crystal & case & theory & remark & energy barrier for permeation from the gas phase to the highest saddle point on the most favourable path through the glass [eV] & diffusion barrier (highest point on the lowest-barrier path through the glass, relative to the lowest-energy site) [eV] \\
\hline
low-density amorphous SiO2 & one CO molecule, at the bottleneck of one simulation cell, within a ring of 8 Si and 8 O, centered 2.76 Å from the nearest atom of the unperturbed glass, shortest contact C···O 2.85 Å & PBE0-D3(BJ) on r²SCAN+rVV10 geometries & not checked against measurements; the glass is a bond-switching model & -0.13 & 0.22 \\